DFT results

PBEsol run on InAlO3 (space group #155) finished: formation energy = -2.32 eV per atom
PBE run on Nb4TaC5 (space group #38) finished: density = 8.778 g/cm³, mean distance to the nearest neighbour = 2.271 Å, lattice constant a = 2.877 Å, lattice constant b = 15.24 Å, lattice constant c = 5.286 Å, mean distance from C to its 6 nearest neighbours = 2.274 Å
PBE run on K4Cl3Br (space group #166), Sr replacing K (Sr_K) (next to 6 Cl), +1% biaxial strain in the (0001) plane (cubic {111}), 1 in 16 substituted (remark: doubtful: it includes the strain energy of another functional's geometry) finished: substitution energy = 0.97 eV
PBE run on (11-20) InGaSb2 surface (space group #156), 6.8 Å thin film finished: mean distance to the nearest neighbour = 2.729 Å, distance between the film's outermost nuclei = 5.181 Å, shortest distance between two atoms = 2.661 Å
r2SCAN+rVV10 run on Bi3SbSeTe5 (space group #1), Ge replacing Sb (Ge_Sb), site fraction 1/4 finished: computed widest gap near the Fermi level = 0.474 eV, computed gap between filled and empty levels = 0.000 eV
HSE06 run on Zr2S3Se (space group #156), neutral Se vacancy (V_Se), cell size N_atoms = 24 (remark: doubtful: the moment doesn't fit the electron count, so bands are partly filled on this k-mesh) finished: computed widest gap near the Fermi level = 0.618 eV, computed gap between filled and empty levels = 0.000 eV, net spin moment of the cell = 1.5 μB, largest spin moment on one atom = 0.212 μB
PBEsol run on (11-20) ScZnAlO4 surface (space group #160), 6.4 Å thin film finished: surface energy = 1.20 J/m²
PBEsol run on CaPbMo2O8 (space group #82), Ta replacing Mo (Ta_Mo) (site 1 of 2), site fraction 1/4 finished: lattice constant a = 5.298 Å, lattice constant c = 11.37 Å, mean distance from the doped site to its 4 nearest neighbours = 1.870 Å, change in volume per atom = -3.504 %
LDA run on Li4C2P3N (space group Amm2) (remark: doubtful) finished: mean electron effective mass = 0.13 electron masses
PBEsol run on (11-20) InGaZnO4 surface (space group #160), 5.0 Å thin film finished: mean distance to the nearest neighbour = 1.936 Å, distance between the film's outermost nuclei = 3.555 Å, shortest distance between two atoms = 1.839 Å
r2SCAN+rVV10 run on GeBi2Te4 (space group #160), two-dimensional crystal, 1L (remark: doubtful) finished: electron affinity = 4.16 eV
LDA run on Cd2ZnCuGe2O8 (space group #6) finished: largest spin moment on one atom = 0.572 μB
r2SCAN run on CdO (space group Fm-3m), (001) surface, 18.8 Å film finished: computed smallest direct gap = 1.571 eV [measured: bulk CdO (Fm-3m): smallest direct gap 2.28 eV]
PBEsol run on paracostibite (CoSbS), (001)-oriented surface, 11.5 Å thin film finished: ionization potential = 4.68 eV
PBE run on InGa3PBi3 (space group R3m) finished: density of states within about 0.4 eV of the Fermi level = 0.170 states/eV per atom
r2SCAN run on Cr2CN (space group P-3m1), (0001) surface, 8.1 Å film finished: net magnetic moment = 0.94 μB per atom
RPBE run on Mg2SSe (space group #12), neutral Se vacancy (V_Se), 72-atom supercell under -2.4% (11-20) biaxial strain ({110} of the parent cubic lattice), pure-element chemical potentials (remark: doubtful: it includes the strain energy of another functional's geometry) finished: formation energy = 3.10 eV
SCC-DFTB (tight binding) run on (10-10) 4H-Ag surface (space group #194), 7.4 Å thin film finished: density of states within about 0.2 eV of the Fermi level = 0.336 states/eV per atom
r2SCAN+rVV10 run on W2Si3Ge (space group #38) (remark: doubtful: it includes the strain energy of another functional's geometry) finished: formation energy = -0.20 eV per atom
PBE run on Sc2H3P3O9 (space group #176), neutral Sc vacancy (V_Sc), cell size N_atoms = 34 finished: net spin moment of the cell = 3 μB, largest spin moment on one atom = 0.370 μB
PBEsol run on Si2CGe (space group Pmn21), Al substituting for Si (3-fold site), 25% Al finished: lattice constant a = 3.234 Å, lattice constant b = 7.212 Å, lattice constant c = 5.187 Å, mean distance from the doped site to its 3 nearest neighbours = 2.023 Å, change in volume per atom = 2.288 %
r2SCAN run on (100) TaWMo surface (space group #42), 7.9 Å thin film finished: density of states within about 0.2 eV of the Fermi level = 0.914 states/eV per atom
PBEsol run on SiGe3H, two-dimensional crystal finished: electron affinity = 3.96 eV
MACE-MPA-0+D3(BJ) (machine-learned potential) run on ZrTi3S5O3 (space group Amm2) finished: volume = 17.0 Å³ per atom